Calculated properties

Task: estimate the r²SCAN result for the GdTb(PO4)2 (310) surface (No. 119).
Answer: surface energy per unit area 0.95 J/m^2

Task: estimate the HSE06 result for SrZn2As2 (No. 164) (temperature: 300).
Answer: component of the lattice thermal conductivity tensor along c at 300 K (DFT-HSE06, BTE) 3.32 W/m·K